At the DFT-r2SCAN level, NaLuRuH6 (F-43m) shows an n-type DOS effective mass of 1.4 m₀, an electron effective density of states (Nc) at 300 K of 4e+19 per cm³, an energy offset of the second conduction band from the first of 1.68 eV, a hole effective mass mp* of 15 m₀, a valence band DOS mass of 35 m₀ and an effective density of states for holes at T = 300 K of 5.3e+21 per cm³.
According to DFT-r2SCAN, CaCdSiO4 (Pnma) has an n-type DOS effective mass of 0.45 m₀, an electron effective density of states (Nc) at 300 K of 7.5e+18 per cm³, an energy offset of the second conduction band from the first of 1.02 eV, a hole effective mass mp* of 2.5 m₀, a valence band DOS mass of 2.6 m₀ and an effective density of states for holes at T = 300 K of 1.1e+20 per cm³.
At the r2SCAN+rVV10 level, C9H11NOS (P-1) shows an n-type DOS effective mass of 20 m₀, an electron effective density of states (Nc) at 300 K of 2.2e+21 per cm³, an energy offset of the second conduction band from the first of 0.06 eV, a hole effective mass mp* of 7.7 m₀, a valence band DOS mass of 5.3 m₀ and an effective density of states for holes at T = 300 K of 3e+20 per cm³.
At the DFT-r2SCAN level, keutschite (AgCu2AsS4) shows an n-type DOS effective mass of 0.15 m₀, an electron effective density of states (Nc) at 300 K of 1.5e+18 per cm³, an energy offset of the second conduction band from the first of 1.45 eV, a hole effective mass mp* of 0.61 m₀, a valence band DOS mass of 0.71 m₀ and an effective density of states for holes at T = 300 K of 1.5e+19 per cm³.
According to DFT-r2SCAN, CaMg2WN4 (Pmn21) has an n-type DOS effective mass of 1.7 m₀, an electron effective density of states (Nc) at 300 K of 5.5e+19 per cm³, an energy offset of the second conduction band from the first of 0.07 eV, a hole effective mass mp* of 3.5 m₀, a valence band DOS mass of 4.8 m₀ and an effective density of states for holes at T = 300 K of 2.6e+20 per cm³.
According to r2SCAN+rVV10, MgZnSe2 (Pmn21) has an n-type DOS effective mass of 0.17 m₀, an electron effective density of states (Nc) at 300 K of 1.8e+18 per cm³, an energy offset of the second conduction band from the first of 0.86 eV, a hole effective mass mp* of 0.87 m₀, a valence band DOS mass of 1.9 m₀ and an effective density of states for holes at T = 300 K of 6.6e+19 per cm³.
According to r2SCAN+U, PbNiCo3O8 (C2/m) has an n-type DOS effective mass of 0.66 m₀, an electron effective density of states (Nc) at 300 K of 1.4e+19 per cm³, an E(next same-spin CB) − E(lowest CB) of 0.34 eV, a hole effective mass mp* of 1.1 m₀, a valence band DOS mass of 2.3 m₀ and an effective density of states for holes at T = 300 K of 9e+19 per cm³.
According to DFT-r2SCAN, potassium thiogallate (KGaS2) (C2/c) has an n-type DOS effective mass of 0.34 m₀, an electron effective density of states (Nc) at 300 K of 4.9e+18 per cm³, an energy offset of the second conduction band from the first of 0.30 eV, a hole effective mass mp* of 2.1 m₀, a valence band DOS mass of 3.8 m₀ and an effective density of states for holes at T = 300 K of 1.9e+20 per cm³.
According to DFT-r2SCAN, Ca3Al2P4 (Pnnm) has an n-type DOS effective mass of 0.64 m₀, an electron effective density of states (Nc) at 300 K of 1.3e+19 per cm³, an energy offset of the second conduction band from the first of 0.10 eV, a hole effective mass mp* of 0.54 m₀, a valence band DOS mass of 0.99 m₀ and an effective density of states for holes at T = 300 K of 2.5e+19 per cm³.
At the DFT-r2SCAN level, CsNa3U4Mo2O20 (P-1) shows an n-type DOS effective mass of 25 m₀, an electron effective density of states (Nc) at 300 K of 3.2e+21 per cm³, an energy offset of the second conduction band from the first of 0.00 eV, a hole effective mass mp* of 4.2 m₀, a valence band DOS mass of 4.5 m₀ and an effective density of states for holes at T = 300 K of 2.4e+20 per cm³.
At the DFT-r2SCAN level, NaNO2 (Imm2) shows an n-type DOS effective mass of 5.1 m₀, an electron effective density of states (Nc) at 300 K of 2.9e+20 per cm³, a hole effective mass mp* of 11 m₀, a valence band DOS mass of 29 m₀, an effective density of states for holes at T = 300 K of 3.9e+21 per cm³ and an energy spacing of the two uppermost valence bands of 0.83 eV.
According to r2SCAN+U, CsRbUCl6 (P-31c) has an n-type DOS effective mass of 18 m₀, an electron effective density of states (Nc) at 300 K of 2e+21 per cm³, an E(next same-spin CB) − E(lowest CB) of 0.00 eV, a ΔE from CBM to opposite-spin CBM of 0.90 eV, a valence band DOS mass of 18 m₀ and an effective density of states for holes at T = 300 K of 2e+21 per cm³.
At the r2SCAN+rVV10 level, C14H14CuN2O6 (P-1) shows an n-type DOS effective mass of 4.6 m₀, an electron effective density of states (Nc) at 300 K of 2.5e+20 per cm³, an E(next same-spin CB) − E(lowest CB) of 0.03 eV, a ΔE from CBM to opposite-spin CBM of 0.94 eV, a hole effective mass mp* of 4.1 m₀ and a valence band DOS mass of 4.8 m₀.
According to DFT-r2SCAN, Cs2NpF6 (P-3m1) has an n-type DOS effective mass of 33 m₀, an electron effective density of states (Nc) at 300 K of 4.7e+21 per cm³, an E(next same-spin CB) − E(lowest CB) of 0.21 eV, a valence band DOS mass of 34 m₀, an effective density of states for holes at T = 300 K of 5.1e+21 per cm³ and a valence-band separation Ev1 − Ev2 within the VBM spin channel of 0.06 eV.
At the r2SCAN+rVV10 level, Cs3Sm2TmSe6 (C2/m) shows an n-type DOS effective mass of 1.2 m₀, an electron effective density of states (Nc) at 300 K of 3.2e+19 per cm³, an energy offset of the second conduction band from the first of 0.49 eV, a hole effective mass mp* of 0.79 m₀, a valence band DOS mass of 1.5 m₀ and an effective density of states for holes at T = 300 K of 4.5e+19 per cm³.
According to DFT-r2SCAN, Mg2Zn3SeS4 (I-4m2) has an n-type DOS effective mass of 0.22 m₀, an electron effective density of states (Nc) at 300 K of 2.7e+18 per cm³, an energy offset of the second conduction band from the first of 0.80 eV, a hole effective mass mp* of 1.4 m₀, a valence band DOS mass of 3.6 m₀ and an effective density of states for holes at T = 300 K of 1.7e+20 per cm³.
According to r2SCAN+rVV10, CaBi2O4 (R-3m) has an n-type DOS effective mass of 3.2 m₀, an electron effective density of states (Nc) at 300 K of 1.4e+20 per cm³, an energy offset of the second conduction band from the first of 1.18 eV, a hole effective mass mp* of 2.9 m₀, a valence band DOS mass of 8.3 m₀ and an effective density of states for holes at T = 300 K of 6e+20 per cm³.
According to r2SCAN+rVV10, RbBeScSe3 (P21/m) has an n-type DOS effective mass of 1.2 m₀, an electron effective density of states (Nc) at 300 K of 3.4e+19 per cm³, an energy offset of the second conduction band from the first of 0.33 eV, a hole effective mass mp* of 0.69 m₀, a valence band DOS mass of 1.9 m₀ and an effective density of states for holes at T = 300 K of 6.8e+19 per cm³.
According to r2SCAN+rVV10, C6H16F6N2OTi (P-1) has an n-type DOS effective mass of 24 m₀, an electron effective density of states (Nc) at 300 K of 3e+21 per cm³, an energy offset of the second conduction band from the first of 0.05 eV, a valence band DOS mass of 22 m₀, an effective density of states for holes at T = 300 K of 2.7e+21 per cm³ and an energy spacing of the two uppermost valence bands of 0.00 eV.
At the r2SCAN+rVV10 level, C10H13NOS (P-1) shows an n-type DOS effective mass of 4.9 m₀, an electron effective density of states (Nc) at 300 K of 2.7e+20 per cm³, an energy offset of the second conduction band from the first of 0.14 eV, a hole effective mass mp* of 2.3 m₀, a valence band DOS mass of 3.9 m₀ and an effective density of states for holes at T = 300 K of 2e+20 per cm³.
At the DFT-r2SCAN level, CeSbO4Cl (C2/m) shows an n-type DOS effective mass of 39 m₀, an electron effective density of states (Nc) at 300 K of 6.2e+21 per cm³, an energy offset of the second conduction band from the first of 0.00 eV, a hole effective mass mp* of 7.2 m₀, a valence band DOS mass of 14 m₀ and an effective density of states for holes at T = 300 K of 1.3e+21 per cm³.
At the r2SCAN+rVV10 level, S4I2O15 (P1) shows an n-type DOS effective mass of 7.4 m₀, an electron effective density of states (Nc) at 300 K of 5.1e+20 per cm³, an energy offset of the second conduction band from the first of 0.34 eV, a hole effective mass mp* of 5.1 m₀, a valence band DOS mass of 3.9 m₀ and an effective density of states for holes at T = 300 K of 1.9e+20 per cm³.
According to r2SCAN+rVV10, Cs2ZnTiSe4 (Fddd) has an n-type DOS effective mass of 2.5 m₀, an electron effective density of states (Nc) at 300 K of 1e+20 per cm³, an energy offset of the second conduction band from the first of 0.00 eV, a hole effective mass mp* of 1.7 m₀, a valence band DOS mass of 2.9 m₀ and an effective density of states for holes at T = 300 K of 1.2e+20 per cm³.
At the DFT-r2SCAN level, Rb6Si2O7 (P21/c) shows an n-type DOS effective mass of 0.44 m₀, an electron effective density of states (Nc) at 300 K of 7.3e+18 per cm³, an energy offset of the second conduction band from the first of 1.40 eV, a hole effective mass mp* of 5.2 m₀, a valence band DOS mass of 4.8 m₀ and an effective density of states for holes at T = 300 K of 2.7e+20 per cm³.